Co5Ge4NiPd2 in Fmm2 by PBEsol+DMFT => largest persistent d-electron local moment in the paramagnet 0.588 μ_B, maximum short-time (τ = 0) d-shell moment 1.500 μ_B, quasiparticle mass enhancement factor m*/mb 1.815
1T-VTe2 in P-3m1 by PBEsol+DMFT => largest persistent d-electron local moment in the paramagnet 1.090 μ_B, maximum short-time (τ = 0) d-shell moment 2.159 μ_B, quasiparticle mass enhancement factor m*/mb 2.049
CMn3Pt in P-4m2, on the lattice of Mn3PtN by PBEsol+DMFT => largest persistent d-electron local moment in the paramagnet 2.476 μ_B, maximum short-time (τ = 0) d-shell moment 2.961 μ_B
BaN3V in Cmcm by PBEsol+DMFT => largest persistent d-electron local moment in the paramagnet 0.000 μ_B, maximum short-time (τ = 0) d-shell moment 1.629 μ_B
La2O2PPd2Sb in P4mm, on the lattice of La2Pd2PAsO2 by PBEsol+DMFT => largest persistent d-electron local moment in the paramagnet 0.023 μ_B, maximum short-time (τ = 0) d-shell moment 0.709 μ_B, quasiparticle mass enhancement factor m*/mb 1.009
B2Co3Sc in P6/mmm by PBEsol+DMFT => largest persistent d-electron local moment in the paramagnet 0.118 μ_B, maximum short-time (τ = 0) d-shell moment 1.409 μ_B, quasiparticle mass enhancement factor m*/mb 1.297
Ru2TaW2 in I4/mmm by PBEsol+DMFT => largest persistent d-electron local moment in the paramagnet 0.196 μ_B, maximum short-time (τ = 0) d-shell moment 1.563 μ_B, quasiparticle mass enhancement factor m*/mb 1.153
GaMn2W in P4/mmm by PBEsol+DMFT => largest persistent d-electron local moment in the paramagnet 0.506 μ_B, maximum short-time (τ = 0) d-shell moment 1.982 μ_B, quasiparticle mass enhancement factor m*/mb 1.580
B4ScV in Immm by PBEsol+DMFT => largest persistent d-electron local moment in the paramagnet 0.121 μ_B, maximum short-time (τ = 0) d-shell moment 1.784 μ_B, quasiparticle mass enhancement factor m*/mb 1.172
C2NbSc in R-3m, on the lattice of TiNbC2 by PBEsol+DMFT => largest persistent d-electron local moment in the paramagnet 0.035 μ_B, maximum short-time (τ = 0) d-shell moment 1.626 μ_B, quasiparticle mass enhancement factor m*/mb 1.012
D022 Al3V by PBEsol+DMFT => largest persistent d-electron local moment in the paramagnet 0.156 μ_B, maximum short-time (τ = 0) d-shell moment 1.845 μ_B, quasiparticle mass enhancement factor m*/mb 1.254
TiTaS in P4/nmm by PBEsol+DMFT => largest persistent d-electron local moment in the paramagnet 0.075 μ_B, maximum short-time (τ = 0) d-shell moment 1.564 μ_B, quasiparticle mass enhancement factor m*/mb 1.093
CrN2 in P63/mmc by PBEsol+DMFT => largest persistent d-electron local moment in the paramagnet 0.000 μ_B, maximum short-time (τ = 0) d-shell moment 1.820 μ_B
Fe3Zn in Pm-3m by PBEsol+DMFT => largest persistent d-electron local moment in the paramagnet 1.898 μ_B, maximum short-time (τ = 0) d-shell moment 2.381 μ_B
GaNb2Ta in P4/mmm by PBEsol+DMFT => largest persistent d-electron local moment in the paramagnet 0.076 μ_B, maximum short-time (τ = 0) d-shell moment 1.741 μ_B, quasiparticle mass enhancement factor m*/mb 1.075
CrMo2Os6Si3 in Immm, on the lattice of CrMo2Fe6Si3 by PBEsol+DMFT => largest persistent d-electron local moment in the paramagnet 1.300 μ_B, maximum short-time (τ = 0) d-shell moment 2.222 μ_B, quasiparticle mass enhancement factor m*/mb 2.013
CoFeNi3 in Cm by PBEsol+DMFT => largest persistent d-electron local moment in the paramagnet 1.960 μ_B, maximum short-time (τ = 0) d-shell moment 2.458 μ_B
GaGeNi2Sr2 in P4mm by PBEsol+DMFT => largest persistent d-electron local moment in the paramagnet 0.082 μ_B, maximum short-time (τ = 0) d-shell moment 0.974 μ_B, quasiparticle mass enhancement factor m*/mb 1.163
CoSi2Zr2 in Immm by PBEsol+DMFT => largest persistent d-electron local moment in the paramagnet 0.152 μ_B, maximum short-time (τ = 0) d-shell moment 1.411 μ_B, quasiparticle mass enhancement factor m*/mb 1.171
NSnV3 in Pm-3m by PBEsol+DMFT => largest persistent d-electron local moment in the paramagnet 0.399 μ_B, maximum short-time (τ = 0) d-shell moment 1.909 μ_B, quasiparticle mass enhancement factor m*/mb 1.460
FeGa in Pm-3m by PBEsol+DMFT => largest persistent d-electron local moment in the paramagnet 0.944 μ_B, maximum short-time (τ = 0) d-shell moment 1.941 μ_B, quasiparticle mass enhancement factor m*/mb 2.127
FeGaMn in I4mm by PBEsol+DMFT => largest persistent d-electron local moment in the paramagnet 2.271 μ_B, maximum short-time (τ = 0) d-shell moment 2.838 μ_B
CdCu2S2Se2V in Fmm2 by PBEsol+DMFT => largest persistent d-electron local moment in the paramagnet 1.349 μ_B, maximum short-time (τ = 0) d-shell moment 2.120 μ_B, quasiparticle mass enhancement factor m*/mb 2.428
MoS2Se6Ti2W in Pmm2, +2% biaxial strain in the (010) plane by PBEsol+DMFT => largest persistent d-electron local moment in the paramagnet 0.273 μ_B, maximum short-time (τ = 0) d-shell moment 1.778 μ_B, quasiparticle mass enhancement factor m*/mb 1.100
CuO in F-43m, +2.4% uniaxial strain along [110], other dimensions held by PBEsol+DMFT => largest persistent d-electron local moment in the paramagnet 0.938 μ_B, maximum short-time (τ = 0) d-shell moment 0.973 μ_B
NiSiGe in Pmn21, on the lattice of PtSiGe by PBEsol+DMFT => largest persistent d-electron local moment in the paramagnet 0.051 μ_B, maximum short-time (τ = 0) d-shell moment 1.005 μ_B, quasiparticle mass enhancement factor m*/mb 1.106
Sb3SiTi2 in P-4m2 by PBEsol+DMFT => largest persistent d-electron local moment in the paramagnet 0.082 μ_B, maximum short-time (τ = 0) d-shell moment 1.651 μ_B, quasiparticle mass enhancement factor m*/mb 1.122
VWSe3Te in P3m1, on the lattice of TaWSe3Te by PBEsol+DMFT => largest persistent d-electron local moment in the paramagnet 0.701 μ_B, maximum short-time (τ = 0) d-shell moment 1.951 μ_B, quasiparticle mass enhancement factor m*/mb 1.674
LaN2Ti in P4/mmm by PBEsol+DMFT => largest persistent d-electron local moment in the paramagnet 0.110 μ_B, maximum short-time (τ = 0) d-shell moment 1.378 μ_B, quasiparticle mass enhancement factor m*/mb 1.104
Fe5Si in C2/m by PBEsol+DMFT => largest persistent d-electron local moment in the paramagnet 2.206 μ_B, maximum short-time (τ = 0) d-shell moment 2.530 μ_B
LaNi2Zr in Amm2 by PBEsol+DMFT => largest persistent d-electron local moment in the paramagnet 0.032 μ_B, maximum short-time (τ = 0) d-shell moment 1.034 μ_B, quasiparticle mass enhancement factor m*/mb 1.096
Al2Ga3Ru in R-3m by PBEsol+DMFT => largest persistent d-electron local moment in the paramagnet 0.097 μ_B, maximum short-time (τ = 0) d-shell moment 1.413 μ_B, quasiparticle mass enhancement factor m*/mb 1.062